Calculated properties

We ran r2SCAN+rVV10 on polar orthorhombic (Pca21) ZrO₂ with Sr on 6.25% of the cation sites and Mo on 6.25% of the cation sites (cell and ions relaxed to zero stress, single Zr₂₈Sr₂Mo₂O₆₄ SQS cell) and found that its mean Bader net atomic charge on zirconium is 2.69 e.